DFT results

r2SCAN run on self-trapped holes (a peroxide at charge +2) in amorphous In-Ga oxide (In:Ga = 1:5), on atoms within a few Å of an O site at the top of the valence band, originally bonded to Ga at 1.77 Å, Ga at 1.79 Å (remark: a learned potential made the glass; not checked against measurements, and a related check on crystals missed; a single hole may be bound too weakly; one site in one model; the holes would rather be in the valence band) finished: effective two-electron correlation energy (U_eff) = 0.30 eV